Computed values

With DFT-LDA, we obtain for PbMgS2 [P3m1] (external pressure of 2 GPa) an orientationally averaged effective hole mass (harmonic average) of 0.598 m_0.
Calculations on Al4InGaP4As2 [Cm] (+4.5% [001] uniaxial strain) with SCAN yield an orientationally averaged effective hole mass (harmonic average) of 0.252 m_0.